Simulation summary

| Crystal | Symmetry | System | Theory | Remark | Result |
|---|---|---|---|---|---|
| rock-salt MgO with 3 Be for Mg in 16 formula units | - | one quasi-random cell, stress-free, space group P1, pseudocubic axes a ≤ b ≤ c | PBEsol | the same calculation in r2SCAN+rVV10 missed its lab check | soft-mode frequency along a 333 cm-1; soft-mode frequency along b 391 cm-1; soft-mode frequency along c 421 cm-1; soft-mode share of the ionic permittivity along a 0.08; soft-mode share of the ionic permittivity along b 0.11; soft-mode share of the ionic permittivity along c 0.09 |
| amorphous InGaZnO4 of low density (5.24 g/cm³) | - | Zn atom (neighbours O at 1.90, 1.98 and 2.06 Å; H at 1.62 Å; nearest metal Zn at 2.77 Å; 1.62 Å from the defect) at an O vacancy holding two H (charge 0; as two H on metals; the missing O was bonded to 2 In and 2 Zn; nearest metals In at 1.9 Å, In at 2.2 Å, Zn at 2.3 Å, Zn at 2.3 Å and Ga at 3.4 Å) | r2SCAN | such values missed their lab check; a learned potential made the glass; the sign means little, as η is near 1 | quadrupole coupling C_Q of ⁶⁷Zn 24.8 MHz; field-gradient asymmetry η 0.90 |
| O-site Cl in amorphous Ga-Zn mixed oxide ([Ga]:[Zn] = 1:2) | - | charge -1, as a chloride ion, with two electrons trapped near it, with Cl bonded to Zn at 2.31 Å, Zn at 2.47 Å, Zn at 2.79 Å | r2SCAN | a learned potential made the glass; in a larger cell the conduction band may take its electrons | highest harmonic wavenumber of the defect's atoms, with the host held 235 cm-1; Bader charge of that Cl -0.68 e |
| near-interfacial V_O in an amorphous HfO2/InGa3Zn2O8 bilayer, both layers amorphous | - | 1.0 Å into the amorphous HfO2 from interface 1, total charge 0, reaction: the O vacancy + H2 → 2 H on its cations | RPBE | one path at one site in one model; the H2 is bound to the site; not checked against measurements | reverse barrier 1.32 eV |
| amorphous Si40O40N18C10H14 cell representing SiOCN with 11 at.% H | - | reaction Si-C + HF → Si-F + H-C of one molecule with one Si-C bond, via the lowest-energy TS located among the bonds studied | r2SCAN on r2SCAN+rVV10 geometries | barely checked against measurements; the glass is a bond-switching model; probably about 0.2 eV too low, to judge by coupled cluster on molecules | activation barrier (from the molecule's lowest state beside the bond) 1.12 eV |
| layered perovskite Sr3Ti2O7 (Ruddlesden-Popper type) with Hf occupying 1 of the Ti sites in every 2 formula units | - | stress-free, space group C2, the ideal Ruddlesden-Popper cell's axes a ≤ b, single domain at 0 K and fixed strain | PBEsol | the same calculation in r2SCAN+rVV10 missed its lab check; a very soft mode makes the permittivity uncertain along one axis; the cell is polar, so this may be a frozen ferroelectric's response; its symmetry isn't settled | lowest principal static permittivity 27.7; middle principal static permittivity 286; highest principal static permittivity 372 |
| V_O in amorphous In-Zn-O (In:Zn = 1:1 at. ratio) | - | realization no. 7 of the 162-atom cell, electron chemical potential at the CBM, atomic reference ½O2 | HSE06 | a learned potential made the glass; not checked against measurements; corrected for the glass's own relaxation | lowest formation energy plus long-range migration barrier (charge +2) 2.79 eV |
| initially bare Cu(111), after adsorbing 13.7 N per nm² | - | reaction 1/2 N2(g) → N(surface), 0.66 nm² cell | rev-vdW-DF2//r2SCAN+rVV10 | r2SCAN+rVV10 missed its lab check; a rebuilt layer, which a real surface needn't reach | mean reaction energy (from zero up to this coverage) 1.10 eV; mean reaction energy (from 9.1 per nm² up to this coverage) 1.44 eV |
| aqueous [Ce(C2O4)(H2O)6]²⁺ | - | square antiprismatic, singlet, ligand bound by 2 carboxyl O; ligand, in any protonation state: oxalate | ωB97M-V/SMD//B3LYP-D4 with no outer waters | - | lowest Wiberg bond order from Ce to the ligand's carboxyl O 0.77; highest Wiberg bond order from Ce to the ligand's carboxyl O 0.78; lowest Wiberg bond order from Ce to water 0.40; highest Wiberg bond order from Ce to water 0.43 |
| gas-phase dissociative ionization e⁻ + Ru(PhEt)(dmbd) → Ru(PhEt) + dmbd⁺ + 2 e⁻ | - | PhEt: ethylbenzene, dmbd: 2,3-dimethylbutadiene | B2GP-PLYP-D3(BJ)//ωB97X-D3(BJ) | not checked against measurements; the double hybrid and the other functionals disagree | thermochemical threshold energy at 0 K 12.59 eV |
| hexagonal elemental ruthenium | P6_3/mmc | substitutional Ni solute on the Ru site at the (0001) deformation fault (I2) | RPBE on r2SCAN geometries | not checked against measurements | segregation energy (on the site nearest the fault plane, negative if bound) -0.206 eV |
| a-HfO2 with 6.7 F/nm² | - | reaction Hf(CH3)* + 3 F* → Hf vacancy + HfF3(CH3)(g) at a top Hf atom (originally bonded to 5 F and 1 O), cell area 1.19 nm² | RPBE//r2SCAN+rVV10 | not checked against measurements; one patch of a glass that a learned potential made; the surface is metastable, as it has a lower form | desorption energy of the etch product 1.38 eV |
| gas-phase ion-pair formation e⁻ + GaMe2F → GaMe2⁺ + F⁻ + e⁻ | - | - | B2GP-PLYP-D3(BJ)//ωB97X-D3(BJ) | not checked against measurements | thermochemical threshold energy at 0 K 8.35 eV |
| Y-doped wurtzite Al0.75Sc0.25N with Y on 8.33% of cation sites | - | (0001) film, -1% biaxial strain, one Al32Sc12Y4N48 SQS | r2SCAN+rVV10 | not checked against measurements | static permittivity perpendicular to c (at fixed strain) 9.61; static permittivity along c (at fixed strain) 12.67 |
| adsorbate-free Rh (111) facet | - | C atom (in CH3; bonded to 3 H, and to 2 Rh of the surface) of reacted GaMe3 (split into CH3Ga (on Rh) and 2 × CH3 (on Rh)), θ = 1.01 nm⁻² | r2SCAN on r2SCAN+rVV10 geometries | other products may be lower | Bader charge of C (ground state) -0.25 e; Bader charge of C (with the core hole, counting its charge) -1.10 e; adsorbate's gain of Bader electrons with the core hole (which overstates the charge transfer) 0.78 |
| gaseous GeBr3⁺ | - | cation of: tribromogermyl radical | ωB97M-V//ωB97X-D3(BJ) | - | ground-state spin multiplicity 1 |